DFT results

| formula | system | functional | length of the new In-Si bond in the product [Å] | length of the new C-Si bond in the product [Å] |
|---|---|---|---|---|
| otherwise hydrogen-terminated Si(001)-2×1 surface | reaction In(CH3)3(g) → In(CH3)2* + CH3* (dissociative adsorption) at the two atoms of one dimer (bare Si and bare Si), 2.36 nm² cell | r²SCAN+rVV10 | 2.59 | 1.89 |